| Compound | Space group | Theory | Result | experimental value |
|---|---|---|---|---|
| TlLaO2 | R-3m | r2SCAN+rVV10 | volumetric mass density 8.20 g cm⁻³; energy relative to competing phases 114 meV atom⁻¹; cohesive energy of the solid 5.53 eV per atom | - |
| trigonal MnO₆PbTe | P312 | GGA-PBE | volumetric mass density 6.38 g cm⁻³; energy relative to competing phases -85 meV atom⁻¹; cohesive energy of the solid 4.43 eV per atom | MnO6PbTe (kuranakhite, orthorhombic): density 6.66 g/cm³ (X-ray density) |
| rhombohedral Ba₂ClCuO₂ | R3̄m | r2SCAN+rVV10 | volumetric mass density 4.56 g cm⁻³; energy relative to competing phases -11 meV atom⁻¹; cohesive energy of the solid 4.98 eV per atom | - |
| tetragonal OsW | P4/mmm | r2SCAN meta-GGA | volumetric mass density 20.72 g cm⁻³; energy relative to competing phases 131 meV atom⁻¹; cohesive energy of the solid 7.94 eV per atom; D(EF) 0.84 per eV per atom | - |
| monoclinic S₈TlV₅ | Cm | r2SCAN meta-GGA | volumetric mass density 4.63 g cm⁻³; energy relative to competing phases -1 meV atom⁻¹; cohesive energy of the solid 4.67 eV per atom | S8TlV5 (C2): density 4.9 g/cm³ (measured density) |
| trigonal CoLi₅Ni₂Si₄ | P3̄m1 | GGA-PBEsol | volumetric mass density 3.94 g cm⁻³; D(EF) 0.29 per eV per atom | - |
| trigonal C₂Cs₂Pd | P3̄m1 | r2SCAN meta-GGA | volumetric mass density 4.46 g cm⁻³; energy relative to competing phases -18 meV atom⁻¹; cohesive energy of the solid 4.19 eV per atom | - |
| orthorhombic NiSiZr | Pnma | r2SCAN meta-GGA | volumetric mass density 6.64 g cm⁻³; energy relative to competing phases -36 meV atom⁻¹; cohesive energy of the solid 5.94 eV per atom; D(EF) 0.16 per eV per atom | - |
| tetragonal BiF₄Rb | P4/mmm | GGA-PBE | volumetric mass density 5.62 g cm⁻³; energy relative to competing phases 9 meV atom⁻¹; cohesive energy of the solid 3.88 eV per atom | BiF4Rb (Fm-3m): density 6.3 g/cm³ |
| K2HfCd3As4 | C222 | r2SCAN+rVV10 | volumetric mass density 5.47 g cm⁻³; energy relative to competing phases 7 meV atom⁻¹; cohesive energy of the solid 3.08 eV per atom | - |
| Mn4NiIr3 | P4/mmm | r2SCAN meta-GGA | volumetric mass density 13.40 g cm⁻³; energy relative to competing phases 19 meV atom⁻¹; cohesive energy of the solid 5.27 eV per atom; D(EF) 0.69 per eV per atom | - |
| hexagonal KS₂Ta | P6₃/mmc | r2SCAN meta-GGA | volumetric mass density 5.95 g cm⁻³; energy relative to competing phases 40 meV atom⁻¹; cohesive energy of the solid 5.01 eV per atom | - |